Computed values

At the LAK on r²SCAN geometries level, an O atom (bonded to 2 Ga and 1 Zn; 2.99 Å from the defect) at an O vacancy holding one H (charge -1; as H on metal; the missing O was bonded to 1 In, 1 Ga and 1 Zn; nearest metals In at 2.0 Å, Zn at 2.0 Å, Ga at 2.0 Å, Ga at 3.0 Å and Zn at 3.7 Å) in amorphous InGaZnO4 of low density (4.75 g/cm³) (remark: such values missed their lab check; a learned potential made the glass; it may ionize in a larger cell; metals trap two of the electrons, and in HSE06 such forms are almost never as stable as charge +1) shows a quadrupole coupling C_Q of ¹⁷O of 4.61 MHz.